With r²SCAN, we obtain for the yttrium nitride Y4N3 (space group Pm-3m) a V/N of 16.8 Å³ per atom.
With r2SCAN+U, we obtain for LiHgPu2O8 (space group Cmmm) a V/N of 13.9 Å³ per atom.
With r²SCAN, we obtain for Cu4GeP8 (space group I41/a) a V/N of 16.5 Å³ per atom.
Calculations on V5Ga5Al2 intermetallic (space group C2/m) with r²SCAN yield a V/N of 14.6 Å³ per atom.
With r²SCAN, we obtain for Ni12Zn3Al intermetallic (space group P4/mmm) a V/N of 11.0 Å³ per atom.
With r2SCAN+rVV10, we obtain for Ba4BrI2In (space group P2/m) a V/N of 42.5 Å³ per atom.
With r²SCAN, we obtain for the yttrium iridium germanide Y2Ir3Ge (space group P63/mmc) a V/N of 17.8 Å³ per atom.
With r²SCAN, we obtain for the barium scandium tantalum oxide Ba3ScTa2O9 (space group P-3m1) a V/N of 13.9 Å³ per atom.
With r2SCAN+U, we obtain for the manganese tin oxide Mn3SnO8 (space group P2) a V/N of 9.8 Å³ per atom.
Calculations on Pt3Cu3In2 intermetallic (space group Pmmm) with r²SCAN yield a V/N of 15.1 Å³ per atom.
With r²SCAN, we obtain for BiPtS (space group P213) a V/N of 21.4 Å³ per atom.
Calculations on the manganese titanium sulfide MnTiS4 (space group P2/m) with r2SCAN+rVV10 yield a V/N of 18.7 Å³ per atom.